First-principles data

DFT (PBEsol) gives Cs2TlInO4 in P2/m, no. 10 (remark: doubtful) a directional harmonic mean hole mass ⟨1/mh*⟩⁻¹ of 1.056 m₀.
DFT (PBEsol) predicts that B4P2AsSb in P-4m2 has a directional harmonic mean hole mass ⟨1/mh*⟩⁻¹ of 0.250 m₀, a shear modulus (VRH average) of 126.6 GPa, a polycrystalline Young's modulus (Hill) of 293.2 GPa, a C11 of 329.4 GPa and a C12 of 25.11 GPa.
DFT (r2SCAN) gives ScTaO4 in Cmc2_1, no. 36 (remark: doubtful) a directional harmonic mean hole mass ⟨1/mh*⟩⁻¹ of 1.995 m₀.
OFR2 gives Rb2SrCd2O4 in C2/m, no. 12 (remark: doubtful) a directional harmonic mean hole mass ⟨1/mh*⟩⁻¹ of 1.541 m₀.
vdW-DF3-opt2 predicts that TaBiO5 in P4/n, no. 85 has a directional harmonic mean hole mass ⟨1/mh*⟩⁻¹ of 1.859 m₀.
MS-B86bl gives YAg2GaS4 in I-4, no. 82 a directional harmonic mean hole mass ⟨1/mh*⟩⁻¹ of 2.040 m₀.
r2SCAN+rVV10 gives Ba2LiAgP2 in C2/m, no. 12 a directional harmonic mean hole mass ⟨1/mh*⟩⁻¹ of 0.257 m₀ and an energy relative to the composition-weighted average of BaAgP and BaLiP in their P63/mmc forms of 0.339 meV atom⁻¹.
DFT (PBEsol) predicts that RbNaMg2As2 in P4mm, no. 99 has a directional harmonic mean hole mass ⟨1/mh*⟩⁻¹ of 0.594 m₀, a shear modulus (VRH average) of 14.35 GPa, a polycrystalline Young's modulus (Hill) of 35.70 GPa, a C11 of 69.50 GPa and a C12 of 6.84 GPa.
WC predicts that AgAlGeS4 in I-4, no. 82 has a directional harmonic mean hole mass ⟨1/mh*⟩⁻¹ of 1.333 m₀.
PBEsol+D3(BJ) gives BaAlGaTe4 in P-42m, no. 111 a directional harmonic mean hole mass ⟨1/mh*⟩⁻¹ of 0.264 m₀ and an ω_max(Γ) of the simulation cell of 340.1 cm⁻¹.
mBEEF predicts that Pb2MgSSe2 in Imm2 has a directional harmonic mean hole mass ⟨1/mh*⟩⁻¹ of 0.239 m₀.
DFT (r2SCAN) predicts that RbCu3Se2 in P-3m1, no. 164 has a directional harmonic mean hole mass ⟨1/mh*⟩⁻¹ of 0.597 m₀.
r2SCAN+D3(BJ)-ATM predicts that KAl2F7 in Cmmm, no. 65 (remark: doubtful) has a directional harmonic mean hole mass ⟨1/mh*⟩⁻¹ of 3.883 m₀.
DFT (r2SCAN) predicts that Ca2TiGeO6 in Fm-3m, no. 225 (remark: doubtful) has a directional harmonic mean hole mass ⟨1/mh*⟩⁻¹ of 1.086 m₀.
DFT (PBEsol) predicts that Li2AlH5 in P4/mmm has a directional harmonic mean hole mass ⟨1/mh*⟩⁻¹ of 0.738 m₀.
DFT (r2SCAN) predicts that Na2Ga2SSe3 in C2, no. 5 has a directional harmonic mean hole mass ⟨1/mh*⟩⁻¹ of 0.572 m₀.
DFT (r2SCAN) gives Na4ZnAsP in R3m a directional harmonic mean hole mass ⟨1/mh*⟩⁻¹ of 0.798 m₀, an ω_max(Γ) of the simulation cell of 407.6 cm⁻¹ and an energy relative to the composition-weighted average of Na4ZnAs2 and Na4ZnP2 in their R-3m forms of 1.303 meV atom⁻¹.
r2SCAN+SOC predicts that BeMgSn2As4 in I-42m, no. 121 has a directional harmonic mean hole mass ⟨1/mh*⟩⁻¹ of 0.118 m₀.
DFT (PBEsol) gives BaSr7Si16 in Pm, no. 6 a directional harmonic mean hole mass ⟨1/mh*⟩⁻¹ of 0.340 m₀, a shear modulus (VRH average) of 22.97 GPa, a polycrystalline Young's modulus (Hill) of 57.34 GPa, an ω_max(Γ) of the simulation cell of 488.4 cm⁻¹, an energy relative to the composition-weighted average of BaSi2 and SrSi2 in their Pnma forms of 10.58 meV atom⁻¹ and a Voigt-Reuss-Hill Poisson ratio ν_VRH of 0.248.
DFT (PBEsol) gives K2SrSiO4 in I-42m, no. 121 (remark: doubtful) a directional harmonic mean hole mass ⟨1/mh*⟩⁻¹ of 2.595 m₀.
TASK predicts that NaCuHgGeSSe3 in P1 has a directional harmonic mean hole mass ⟨1/mh*⟩⁻¹ of 0.571 m₀.
DFT (LDA) gives Zn4SSeTe2 in Amm2 a directional harmonic mean hole mass ⟨1/mh*⟩⁻¹ of 0.204 m₀.
DFT (PBEsol) predicts that In3Al2P5 in Imm2, no. 44 has a directional harmonic mean hole mass ⟨1/mh*⟩⁻¹ of 0.241 m₀, a shear modulus (VRH average) of 37.05 GPa, a polycrystalline Young's modulus (Hill) of 95.36 GPa, a Voigt-Reuss-Hill Poisson ratio ν_VRH of 0.287 and an empirically estimated Vickers hardness of 5.595 GPa.
DFT (r2SCAN) gives BaSnF4 in P4/mmm, no. 123 a directional harmonic mean hole mass ⟨1/mh*⟩⁻¹ of 1.804 m₀.
mBEEF predicts that KLiBe2P2 in P-3m1 (remark: doubtful) has a directional harmonic mean hole mass ⟨1/mh*⟩⁻¹ of 0.452 m₀.
DFT (r2SCAN) gives NaLi2P in R3m, no. 160 (remark: doubtful) a directional harmonic mean hole mass ⟨1/mh*⟩⁻¹ of 0.490 m₀.
DFT (PBEsol) gives CsAgLi2Sn2S4 in Cm (remark: doubtful) a directional harmonic mean hole mass ⟨1/mh*⟩⁻¹ of 1.874 m₀.
DFT (LDA) gives ScAuO3 in Cmmm, no. 65 (remark: doubtful) a directional harmonic mean hole mass ⟨1/mh*⟩⁻¹ of 2.511 m₀.
DFT (r2SCAN) predicts that Cs3RbAuBr3 in Amm2, no. 38 (remark: doubtful) has a directional harmonic mean hole mass ⟨1/mh*⟩⁻¹ of 3.426 m₀.
DFT (r2SCAN) predicts that In5As3S3 in Pmm2 has a directional harmonic mean hole mass ⟨1/mh*⟩⁻¹ of 0.195 m₀.
DFT (r2SCAN) gives RbY2AgS4 in P-6m2, no. 187 a directional harmonic mean hole mass ⟨1/mh*⟩⁻¹ of 1.648 m₀.
r2SCAN+SOC predicts that Y2Se3 in R-3c, no. 167 has a directional harmonic mean hole mass ⟨1/mh*⟩⁻¹ of 0.492 m₀.